{"formula": "aminated (001) surface of monoclinic HfO2 with bridging NH2 and OH densities of 3.8 and 3.8 nm⁻², respectively", "case": "reaction N-H* + MoO2Cl2 → N-MoO2Cl* + HCl, 10 Pa gas pressure, 1.06 nm² cell", "xc": "transition-state theory on HSE06-D3(BJ)//r2SCAN+rVV10", "remark": "not checked against measurements; the slab has a lower form", "EA (Arrhenius) for volatile product desorption at 250 °C [eV]": 0.53, "log10 of the rate coefficient for desorption of the gaseous product in s⁻¹ at 250 °C": 10.5}
{"formula": "amorphous Si3N4 with 4.3 NH2 and 4.3 NH per nm²", "case": "reaction N-H* + Rh(acac)3 → N-Rh(acac)2* + Hacac (Rh(acac)3 = tris(acetylacetonato)rhodium), 2.33 nm² cell, gas at 10 Pa", "xc": "transition-state theory on optB88-vdW//r2SCAN+rVV10", "remark": "not checked against measurements; its edge-sharing tetrahedra may be unusually reactive; one patch of a glass that a learned potential made; the slab has a lower form", "EA (Arrhenius) for volatile product desorption at 250 °C [eV]": 1.17, "log10 of the rate coefficient for desorption of the gaseous product in s⁻¹ at 250 °C": 8.1}
{"formula": "AlN(0001), with NH2 on three in four of the top Al atoms and NH3 on the rest, carrying the product of N-H* + Ru(acac)2(CO)2 → N-Ru(acac)(CO)2* + Hacac", "case": "reaction Ru(acac)(CO)2* + H2 → RuH(CO)2* + Hacac, 1.00 nm² cell, gas at 10 Pa", "xc": "transition-state theory on optB88-vdW//r2SCAN+rVV10", "remark": "not checked against measurements; the polar slab has an unscreened field; the precursor's own reaction is doubtful", "EA (Arrhenius) for volatile product desorption at 250 °C [eV]": 0.87, "log10 of the rate coefficient for desorption of the gaseous product in s⁻¹ at 250 °C": 8.4}
{"formula": "amorphous Ta2O5 with 4.7 OH per nm² plus the O-MoOF3* groups left by O-H* + MoOF4 → O-MoOF3* + HF", "case": "reaction MoOF3* + H2 → MoHOF2* + HF, 10 Pa gas pressure, 1.27 nm² cell", "xc": "transition-state theory on optB88-vdW//r2SCAN+rVV10", "remark": "not checked against measurements; one patch of a glass that a learned potential made; the precursor's own reaction is doubtful; the slab has a lower form; with estimated vibrations", "EA (Arrhenius) for volatile product desorption at 250 °C [eV]": 0.34, "log10 of the rate coefficient for desorption of the gaseous product in s⁻¹ at 250 °C": 12.7}
{"formula": "bare Cu(111)", "case": "reaction C4H11O3Si* + H2O → Si(nBu)(OH)3 + OH* at a full inhibitor layer of butyltrihydroxysilane (bound by Si(nBu)(OH)3 → SiC4H11O3* + ½ H2; 5.4 per nm²), 1.48 nm² cell, gas at 10 Pa", "xc": "transition-state theory on rev-vdW-DF2//r2SCAN+rVV10", "remark": "r2SCAN+rVV10 missed its lab check on layers' densities and losses", "EA (Arrhenius) for volatile product desorption at 250 °C [eV]": 0.88, "log10 of the rate coefficient for desorption of the gaseous product in s⁻¹ at 250 °C": 12.9}
{"formula": "methylated a-SiO2 (SiOCH model) with 2.8 Si-CH3 and 1.4 OH per nm²", "case": "reaction O-H* + Cu(dmap)2 → O-Cu(dmap)* + Hdmap (Cu(dmap)2 = bis(1-dimethylamino-2-propoxo)copper), 10 Pa gas pressure, 1.45 nm² cell", "xc": "transition-state theory on rev-vdW-DF2//r2SCAN+rVV10", "remark": "not checked against measurements; one patch of a glass that a learned potential made; the slab may have a lower form", "EA (Arrhenius) for volatile product desorption at 250 °C [eV]": 0.82, "log10 of the rate coefficient for desorption of the gaseous product in s⁻¹ at 250 °C": 11.4}
{"formula": "bare (100) face of TiN", "case": "reaction [C6H6N]* + WOCl4 → Cl* + [C6H6N]WOCl3 at a full inhibitor layer of aniline (bound by aniline → C6H6N* + ½ H2; 4.5 per nm²), 10 Pa gas pressure, 1.78 nm² cell", "xc": "transition-state theory on r2SCAN+rVV10", "remark": "not checked against measurements; in the adsorbed product the ligand only bridges to the surface; other bonds change too; with estimated vibrations", "EA (Arrhenius) for volatile product desorption at 400 °C [eV]": 0.95, "log10 of the pre-exponential factor for product desorption in s⁻¹ at 400 °C": 19.7, "log10 of the rate coefficient for desorption of the gaseous product in s⁻¹ at 400 °C": 12.6}
{"formula": "OH-terminated wz-CoO(0001), 5.7 bridge-bonded OH per nm², a model for cobalt's native oxide", "case": "reaction C3H9OSi* + H2O → C3H10OSi + OH* at a full inhibitor layer of (dimethylamino)trimethylsilane (bound by SiMe3(NMe2) + H* → SiC3H9* + C2H7N; 2.8 per nm²), 10 Pa gas pressure, 1.40 nm² cell", "xc": "transition-state theory on optB88-vdW//r2SCAN+rVV10", "remark": "r2SCAN+rVV10 missed its lab check on layers' densities and losses; this method nearly closes the oxide's gap", "EA (Arrhenius) for volatile product desorption at 250 °C [eV]": 1.03, "log10 of the rate coefficient for desorption of the gaseous product in s⁻¹ at 250 °C": 8.9}
{"formula": "clean (111) facet of Pt", "case": "reaction C2H3O2* → CH3* + CO2 at a full inhibitor layer of acetic acid (bound by AcOH → C2H3O2* + ½ H2; 7.2 per nm²), supercell area of 1.67 nm²", "xc": "transition-state theory on rev-vdW-DF2//r2SCAN+rVV10", "remark": "r2SCAN+rVV10 missed its lab check on layers' densities and losses", "EA (Arrhenius) for volatile product desorption at 250 °C [eV]": 0.11, "log10 of the rate coefficient for desorption of the gaseous product in s⁻¹ at 250 °C": 13.0}
{"formula": "bare Ru(0001)", "case": "reaction [C2H3O2]* + Ru(acac)2(CO)2 → [C2H3O2]Ru(acac)2(CO)* + CO (Ru(acac)2(CO)2 = bis(acetylacetonato)dicarbonylruthenium) at a full inhibitor layer of acetic acid (bound by AcOH → C2H3O2* + ½ H2; 7.6 per nm²), 1.57 nm² cell, gas at 10 Pa", "xc": "transition-state theory on rev-vdW-DF2//r2SCAN+rVV10", "remark": "not checked against measurements; with estimated vibrations", "EA (Arrhenius) for volatile product desorption at 250 °C [eV]": 0.34, "log10 of the rate coefficient for desorption of the gaseous product in s⁻¹ at 250 °C": 12.1}
{"formula": "F-terminated amorphous Al2O3 (7.2 F nm⁻²)", "case": "reaction Ru(PhEt)(Et-chd) → Ru(PhEt)* + Et-chd (Ru(PhEt)(Et-chd) = (1-ethyl-1,4-cyclohexadiene)(ethylbenzene)ruthenium), 10 Pa gas pressure, 1.11 nm² cell", "xc": "transition-state theory on ωB97M-V//r2SCAN+rVV10", "remark": "not checked against measurements; one patch of a glass that a learned potential made; the slab has a lower form", "EA (Arrhenius) for volatile product desorption at 250 °C [eV]": 0.44, "log10 of the rate coefficient for desorption of the gaseous product in s⁻¹ at 250 °C": 12.1}
{"formula": "clean (110) facet of Mo", "case": "reaction C8H17S* + H2 → OctSH + H* at a full inhibitor layer of 1-octanethiol (bound by OctSH → C8H17S* + ½ H2; 5.9 per nm²), 10 Pa gas pressure, 1.54 nm² cell", "xc": "transition-state theory on rev-vdW-DF2//r2SCAN+rVV10", "remark": "r2SCAN+rVV10 missed its lab check on layers' densities and losses", "EA (Arrhenius) for volatile product desorption at 250 °C [eV]": 2.31, "log10 of the rate coefficient for desorption of the gaseous product in s⁻¹ at 250 °C": -1.0}
{"formula": "Cl-capped silicon (100)-(2×1) surface, one Cl on each atom of the dimers", "case": "reaction Ru(tmm)(CO)3 → Ru(tmm)(CO)2* + CO (Ru(tmm)(CO)3 = tricarbonyl(trimethylenemethane)ruthenium), 10 Pa gas pressure, 1.18 nm² cell", "xc": "transition-state theory on HSE06-D3(BJ)//r2SCAN+rVV10", "remark": "not checked against measurements", "EA (Arrhenius) for volatile product desorption at 250 °C [eV]": 0.07, "log10 of the rate coefficient for desorption of the gaseous product in s⁻¹ at 250 °C": 12.7}
{"formula": "amorphous MoO3 with 4.1 × 10¹⁴ OH/cm² (model of Mo native oxide)", "case": "reaction O-H* + HfCl4 → O-HfCl3* + HCl at a full inhibitor layer of bis(dimethylamino)dimethylsilane (bound by SiMe2(NMe2)2 + H* → SiC4H12N* + C2H7N; 2.0 per nm²), less one molecule per cell,, 10 Pa gas pressure, 1.46 nm² cell", "xc": "transition-state theory on r2SCAN+rVV10", "remark": "not checked against measurements; one patch of a glass that a learned potential made; with estimated vibrations", "EA (Arrhenius) for volatile product desorption at 250 °C [eV]": 0.32, "log10 of the pre-exponential factor for product desorption in s⁻¹ at 250 °C": 15.6, "log10 of the rate coefficient for desorption of the gaseous product in s⁻¹ at 250 °C": 12.4}
{"formula": "bare W(110)", "case": "reaction [C3H4F3S]* + HfCl4 → Cl* + [C3H4F3S]HfCl3 at a full inhibitor layer of CF3C2H4SH (bound by CF3C2H4SH → C3H4SF3* + ½ H2; 6.1 per nm²), less one molecule per cell,, 1.48 nm² cell, gas at 10 Pa", "xc": "transition-state theory on r2SCAN+rVV10", "remark": "not checked against measurements; the reference layer relaxed to a lower form; with estimated vibrations", "EA (Arrhenius) for volatile product desorption at 250 °C [eV]": 1.58, "log10 of the pre-exponential factor for product desorption in s⁻¹ at 250 °C": 20.6, "log10 of the rate coefficient for desorption of the gaseous product in s⁻¹ at 250 °C": 5.4}
{"formula": "hydroxylated rutile SnO2(110), with 4.7 terminal OH and 4.7 bridging OH per nm²", "case": "reaction Ru(tmm)(CO)3 → Ru(tmm)(CO)2* + CO (Ru(tmm)(CO)3 = tricarbonyl(trimethylenemethane)ruthenium) at a full inhibitor layer of (dimethylamino)trimethylsilane (bound by SiMe3(NMe2) + H* → SiC3H9* + C2H7N; 2.3 per nm²), less one molecule per cell,, 1.29 nm² cell, gas at 10 Pa", "xc": "transition-state theory on optB88-vdW//r2SCAN+rVV10", "remark": "not checked against measurements; sensitive to the slab's thickness; with estimated vibrations", "EA (Arrhenius) for volatile product desorption at 250 °C [eV]": 0.10, "log10 of the rate coefficient for desorption of the gaseous product in s⁻¹ at 250 °C": 12.2}
{"formula": "O-Mo(NMe2)3* on amorphous TiO2 (4.1 OH nm⁻²) formed from Mo(NMe2)4 and O-H* by HNMe2 elimination", "case": "reaction Mo(NMe2)3* + H2 → MoH(NMe2)2* + HNMe2, 10 Pa gas pressure, 1.46 nm² cell", "xc": "transition-state theory on r2SCAN+rVV10", "remark": "not checked against measurements; its electronic state is in doubt; one patch of a glass that a learned potential made; the precursor's own reaction is doubtful", "EA (Arrhenius) for volatile product desorption at 250 °C [eV]": 1.52, "log10 of the pre-exponential factor for product desorption in s⁻¹ at 250 °C": 17.4, "log10 of the rate coefficient for desorption of the gaseous product in s⁻¹ at 250 °C": 2.7}
{"formula": "non-crystalline RuO2 skin on Ru(0001) carrying 3.8 OH groups per nm² (native oxide of ruthenium, modelled)", "case": "reaction C4H9S* → C4H8 + S* + H* at a full inhibitor layer of butanethiol (bound by BuSH + OH* → C4H9S* + H2O; 3.8 per nm²), supercell area of 1.57 nm²", "xc": "transition-state theory on r2SCAN+rVV10", "remark": "this method missed its lab check on layers' densities and losses; one patch of a glass that a learned potential made", "EA (Arrhenius) for volatile product desorption at 250 °C [eV]": 0.55, "log10 of the pre-exponential factor for product desorption in s⁻¹ at 250 °C": 16.8, "log10 of the rate coefficient for desorption of the gaseous product in s⁻¹ at 250 °C": 11.4}
{"formula": "hydroxylated (-111) surface of monoclinic ZrO2, with 4.5 bridging OH groups per nm²", "case": "reaction O-H* + Ru(EtCp)(dmpd) → O-Ru(EtCp)* + Hdmpd (Ru(EtCp)(dmpd) = (2,4-dimethylpentadienyl)(ethylcyclopentadienyl)ruthenium), 10 Pa gas pressure, 1.33 nm² cell", "xc": "transition-state theory on rev-vdW-DF2//r2SCAN+rVV10", "remark": "not checked against measurements", "EA (Arrhenius) for volatile product desorption at 250 °C [eV]": 0.65, "log10 of the rate coefficient for desorption of the gaseous product in s⁻¹ at 250 °C": 12.7}
{"formula": "a-WO3 surface (4.1 OH nm⁻²) representing the native oxide of tungsten", "case": "reaction O-H* + Mo(MeCp)(CO)2(NO) → O-Mo(CO)2(NO)* + MeCpH (Mo(MeCp)(CO)2(NO) = dicarbonyl(methylcyclopentadienyl)(nitrosyl)molybdenum), 10 Pa gas pressure, 1.46 nm² cell", "xc": "transition-state theory on optB88-vdW//r2SCAN+rVV10", "remark": "not checked against measurements; one patch of a glass that a learned potential made", "EA (Arrhenius) for volatile product desorption at 250 °C [eV]": 0.68, "log10 of the rate coefficient for desorption of the gaseous product in s⁻¹ at 250 °C": 11.4}